First-principles data

Mo (space group Im-3m), Re randomly substituted for Mo, defect-to-lattice-site ratio 25.0:100 / PBEsol / minimum Re–Re nearest-neighbor distance: 2.67 Å / smallest separation between any rhenium atom and its nearest molybdenum neighbour: 2.64 Å / minimum Mo–Mo nearest-neighbor distance: 2.64 Å